* wurtzite AlN with Ga on 4.17% of the cation sites and Lu on 4.17% of the cation sites, stress-free, one quasi-random Al44Ga2Lu2N48 cell, uniform polarization reversal through the layered hexagonal structure: HSE06 on r2SCAN+rVV10 geometries (remark: not checked against measurements) polarization switching barrier 228.9 meV per formula unit
* GaN (wurtzite), Be content 16.7% and Si content 16.7% of cation sites, σ = 0, Ga32Be8Si8N48 SQS (one configuration), lowest path found for P reversal of 48 f.u., no constraint on the path: r2SCAN (remark: not checked against measurements) polarization switching barrier 98.7 meV per formula unit
* polar orthorhombic (Pca21) ZrO2 with Gd on 12.5% of the cation sites and compensating vacancies on 3.12% of the O sites, uniform switching with polar-spacer interchange, (001) film, ε_biax = +2%, one quasirandom Zr28Gd4O62 cell: HSE06 on r2SCAN+rVV10 geometries (remark: not checked against measurements; a more distorted form of the stress-free polar phase is lower) polarization switching barrier 19.1 meV per formula unit
* polar orthorhombic Hf0.5Zr0.5O2 (space group Pca2_1) with 6.25% of the cations replaced by Al and 3.12% by W, 0 GPa, one Zr15Hf14Al2WO64 quasirandom supercell, spatially uniform +P to −P switching, tetragonal pathway: r2SCAN+rVV10 (remark: not checked against measurements; the tetragonal structure is distorted) polarization switching barrier 33.6 meV per formula unit, energy of the switched state relative to the initial state, with the dopant sites unchanged 11.5 meV per formula unit, spontaneous polarisation along c, taken as half the switched charge 47.9 μC/cm²
* polar orthorhombic ZrO2 (space group Pca2_1) with 3.12% of the cations replaced by Ca and 3.12% by W, fully relaxed, one Zr30CaWO64 SQS, uniform shift-across (SA) switching path through Pbcm, O passing through the cation planes: PBEsol (remark: not checked against measurements) polarization switching barrier 133.6 meV per formula unit, energy of the switched state relative to the initial state, with the dopant sites unchanged 0.1 meV per formula unit, spontaneous polarisation along c, taken as half the switched charge 67.1 μC/cm²
* polar orthorhombic Hf0.5Zr0.5O2 (space group Pca2_1) with 12.5% of the cations replaced by Sc and 6.25% by W, fully relaxed, one Hf13Zr13Sc4W2O64 SQS, uniform shift-across (SA) switching path through Pbcm, O passing through the cation planes: r2SCAN (remark: not checked against measurements) polarization switching barrier 174.3 meV per formula unit, energy of the switched state relative to the initial state, with the dopant sites unchanged 0.8 meV per formula unit, spontaneous polarisation along c, taken as half the switched charge 72.9 μC/cm²
* Pca2₁ Hf0.5Zr0.5O2, (011) film, biaxial strain ε = -1%, one Hf16Zr16O64 quasirandom cell, lowest-lying unconstrained +P to −P path found, 32 f.u.: PBEsol (remark: not checked against measurements) polarization switching barrier 32.0 meV per formula unit
* polar orthorhombic (Pca21) ZrO2 with Sr on 6.25% of the cation sites and compensating vacancies on 3.12% of the O sites, (001) film at 0% biaxial strain, one quasi-random Zr30Sr2O62 cell, uniform polarization reversal with oxygen crossing the cation planes, through Pbcm: PBEsol (remark: not checked against measurements) polarization switching barrier 122.9 meV per formula unit, energy of the switched state relative to the initial state, with the dopant sites unchanged 0.0 meV per formula unit, spontaneous polarisation along c, taken as half the switched charge 62.5 μC/cm²
* polar orthorhombic (Pca21) Hf0.5Zr0.5O2 with Ca on 6.25% of the cation sites and compensating vacancies on 3.12% of the O sites, (001) epitaxial film, biaxial strain of +2%, alloy modelled by one Hf15Zr15Ca2O62 SQS, spatially uniform switching by oxygen transit through the metal planes, via Pbcm: r2SCAN (remark: not checked against measurements) polarization switching barrier 158.7 meV per formula unit, energy of the switched state relative to the initial state, with the dopant sites unchanged 1.3 meV per formula unit, spontaneous polarisation along c, taken as half the switched charge 67.9 μC/cm²
* wurtzite AlN with Mg on 37.5% of the cation sites and W on 12.5% of the cation sites, stress-free, one quasi-random Al24Mg18W6N48 cell, uniform polarization reversal through the layered hexagonal structure: r2SCAN (remark: not checked against measurements; an electronic state is unsure; a structure wasn't relaxed in its final electronic state; a structure has almost no gap, so the k-mesh may be too coarse; sensitive to the k-mesh or electronic state) polarization switching barrier 48.1 meV per formula unit, energy of the switched state relative to the initial state, with the dopant sites unchanged 28.8 meV per formula unit
* wurtzite ZnS containing 4.17 at.% cadmium relative to total cations, 0 GPa, one Zn46Cd2S48 quasirandom supercell, spatially uniform +P to −P switching through P6_3/mmc: r2SCAN (remark: not checked against measurements) polarization switching barrier 340.7 meV per formula unit, energy of the switched state relative to the initial state, with the dopant sites unchanged 0.0 meV per formula unit, spontaneous polarisation along c, taken as half the switched charge 63.0 μC/cm²
* wurtzite Al0.75Sc0.25N with Hf on 6.25% of the cation sites and compensating vacancies on 2.08% of the cation sites, (0001) film at +2% biaxial strain, one quasi-random Al32Sc12Hf3N48 cell, uniform polarization reversal through the layered hexagonal structure: r2SCAN (remark: not checked against measurements) polarization switching barrier 108.8 meV per formula unit, energy of the switched state relative to the initial state, with the dopant sites unchanged 7.9 meV per formula unit, spontaneous polarisation along c, taken as half the switched charge 88.5 μC/cm²
* AlN (wurtzite), In content 8.33% and La content 8.33% of cation sites, σ = 0, Al40In4La4N48 SQS (one configuration), lowest path found for P reversal of 48 f.u., no constraint on the path: LDA (remark: not checked against measurements) polarization switching barrier 75.7 meV per formula unit
* wurtzite ZnO containing 8.33 at.% calcium relative to total cations, (0001) layer under equibiaxial strain of -2%, one Zn44Ca4O48 special quasi-random cell, domain-wall-free polarity inversion through the h-BN-like layered structure: PBEsol (remark: not checked against measurements) polarization switching barrier 296.9 meV per formula unit, energy of the switched state relative to the initial state, with the dopant sites unchanged 0.1 meV per formula unit, spontaneous polarisation along c, taken as half the switched charge 90.4 μC/cm²
* Al- and H-doped o-Hf0.5Zr0.5O2 (Pca2₁), Al on 6.25% of cation sites and H on 3.12% of anion sites, 0 GPa, one Hf15Zr15Al2O62H2 quasirandom supercell, spatially uniform +P to −P switching, tetragonal pathway: LDA (remark: not checked against measurements) polarization switching barrier 51.8 meV per formula unit, energy of the switched state relative to the initial state, with the dopant sites unchanged 33.9 meV per formula unit, spontaneous polarisation along c, taken as half the switched charge 49.6 μC/cm²
* wurtzite AlN with B on 16.7% of the cation sites and Lu on 16.7% of the cation sites, stress-free, one quasi-random Al32B8Lu8N48 cell, lowest unconstrained path found for polarization reversal in 48 formula units: r2SCAN (remark: not checked against measurements) polarization switching barrier 30.1 meV per formula unit
* polar orthorhombic (Pca21) ZrO2 with La on 6.25% of the cation sites and compensating vacancies on 1.56% of the O sites, uniform switching with polar-spacer interchange, (111) film, ε_biax = -2%, one quasirandom Zr30La2O63 cell: r2SCAN (remark: not checked against measurements) polarization switching barrier 34.7 meV per formula unit, energy of the switched state relative to the initial state, with the dopant sites unchanged 30.7 meV per formula unit, spontaneous polarisation along c, taken as half the switched charge 43.3 μC/cm²
* polar orthorhombic (Pca21) HfO2 with Sr on 3.12% of the cation sites, compensating vacancies on 1.56% of the O sites and uncompensated vacancies on 3.12% of the O sites, stress-free, one quasi-random Hf31SrO61 cell, uniform polarization reversal with the polar and spacer layers swapping roles: PBEsol (remark: not checked against measurements) polarization switching barrier 70.6 meV per formula unit, energy of the switched state relative to the initial state, with the dopant sites unchanged 33.4 meV per formula unit, spontaneous polarisation along c, taken as half the switched charge 48.7 μC/cm²
* polar orthorhombic (Pca21) HfO2 with N on 1.56% of the anion sites and H on 1.56% of the anion sites, stress-free, Hf32O62NH cell, uniform polarization reversal with the polar and spacer layers swapping roles: r2SCAN (remark: not checked against measurements; another path to the same state is lower) polarization switching barrier 76.9 meV per formula unit
* B4 ZnO with 4.17% Se occupancy of the anion site, unstressed, Zn48O46Se2 simulation cell, polarization switching of 48 f.u. along the lowest unconstrained path identified: PBEsol (remark: not checked against measurements) polarization switching barrier 56.2 meV per formula unit
* polar Pca2₁ phase of Hf0.75Zr0.25O2 with 3.12 cat.% Si, σ = 0, Hf23Zr8SiO64 SQS (one configuration), lowest path found for P reversal of 32 f.u., no constraint on the path: r2SCAN+rVV10 (remark: not checked against measurements) polarization switching barrier 20.9 meV per formula unit
* polar orthorhombic (Pca21) ZrO2 with Lu on 6.25% of the cation sites and compensating vacancies on 1.56% of the O sites, (111) film with ε_xx = ε_yy = +2% in the film plane, one Zr30Lu2O63 SQS supercell, all polar units switched together via the tetragonal phase: PBEsol (remark: not checked against measurements; the tetragonal structure is distorted) polarization switching barrier 21.7 meV per formula unit, energy of the switched state relative to the initial state, with the dopant sites unchanged 7.4 meV per formula unit, spontaneous polarisation along c, taken as half the switched charge 43.8 μC/cm²
* polar orthorhombic (Pca21) Hf0.5Zr0.5O2 with Be on 3.12% of the cation sites and compensating vacancies on 1.56% of the O sites, uniform switching with polar-spacer interchange, (001) film, ε_biax = 0%, one quasirandom Zr16Hf15BeO63 cell: LDA (remark: not checked against measurements) polarization switching barrier 45.4 meV per formula unit, energy of the switched state relative to the initial state, with the dopant sites unchanged 6.0 meV per formula unit, spontaneous polarisation along c, taken as half the switched charge 49.9 μC/cm²
* O-doped wurtzite AlN with O on 6.25% of anion sites and charge-compensating vacancies on 2.08% of cation sites, (0001) film at +3% biaxial strain, Al47N45O3 cell, lowest unconstrained path found for polarization reversal in 48 formula units: r2SCAN (remark: not checked against measurements) polarization switching barrier 68.4 meV per formula unit
* AlN (wurtzite), Zn content 16.7% and Zr content 16.7% of cation sites, (0001) layer under equibiaxial strain of -3%, one Al32Zn8Zr8N48 special quasi-random cell, domain-wall-free polarity inversion through the h-BN-like layered structure: HSE06 on r2SCAN+rVV10 geometries (remark: not checked against measurements) polarization switching barrier 505.0 meV per formula unit
* Al0.67Sc0.33N (wurtzite), Ca content 2.08% and Si content 2.08% of cation sites, σ = 0, Al30Sc16SiCaN48 SQS (one configuration), lowest path found for P reversal of 48 f.u., no constraint on the path: r2SCAN (remark: not checked against measurements) polarization switching barrier 67.2 meV per formula unit
* polar orthorhombic (Pca21) HfO2 with La on 12.5% of the cation sites and compensating vacancies on 3.12% of the O sites, (001) epitaxial film, biaxial strain of +2%, alloy modelled by one Hf28La4O62 SQS, spatially uniform switching by oxygen transit through the metal planes, via Pbcm: r2SCAN (remark: not checked against measurements; the polar phase is strongly distorted; includes an atom's hop to another site) polarization switching barrier 184.7 meV per formula unit, energy of the switched state relative to the initial state, with the dopant sites unchanged 45.0 meV per formula unit, spontaneous polarisation along c, taken as half the switched charge 79.4 μC/cm²
* polar orthorhombic (Pca21) Hf0.5Zr0.5O2 with Y on 6.25% of the cation sites and H on 3.12% of the anion sites, stress-free, one quasi-random Hf15Zr15Y2O62H2 cell, uniform polarization reversal with oxygen crossing the cation planes, through Pbcm: LDA (remark: not checked against measurements) polarization switching barrier 142.2 meV per formula unit, energy of the switched state relative to the initial state, with the dopant sites unchanged 1.1 meV per formula unit, spontaneous polarisation along c, taken as half the switched charge 65.9 μC/cm²
* wurtzite Zn0.67Mg0.33O with indium substituted on 8.33% of cation sites and a compensating cation-vacancy concentration of 4.17% of cation sites, σ = 0, Zn26Mg16In4O48 SQS (one configuration), lowest path found for P reversal of 48 f.u., no constraint on the path: HSE06 on r2SCAN+rVV10 geometries (remark: not checked against measurements; the path passes a structure below both polar states; the saddle is unconfirmed) polarization switching barrier 6.0 meV per formula unit
* polar Pca2₁ phase of Hf0.5Zr0.5O2 with 12.5 cat.% Ce, (001) film, biaxial strain ε = 0%, one Hf14Zr14Ce4O64 quasirandom cell, lowest-lying unconstrained +P to −P path found, 32 f.u.: PBEsol (remark: not checked against measurements) polarization switching barrier 34.5 meV per formula unit
* polar orthorhombic (Pca21) ZrO2 with Ga on 6.25% of the cation sites and compensating vacancies on 1.56% of the O sites, (001) epitaxial film, biaxial strain of +1%, alloy modelled by one Zr30Ga2O63 SQS, spatially uniform switching by oxygen transit through the metal planes, via Pbcm: LDA (remark: not checked against measurements) polarization switching barrier 128.8 meV per formula unit, energy of the switched state relative to the initial state, with the dopant sites unchanged 8.7 meV per formula unit, spontaneous polarisation along c, taken as half the switched charge 71.3 μC/cm²
* GaN (wurtzite), Mg content 8.33% and Ti content 8.33% of cation sites, (0001) film, biaxial strain ε = -2%, one Ga40Mg4Ti4N48 quasirandom cell, lowest-lying unconstrained +P to −P path found, 48 f.u.: r2SCAN+rVV10 (remark: not checked against measurements) polarization switching barrier 114.4 meV per formula unit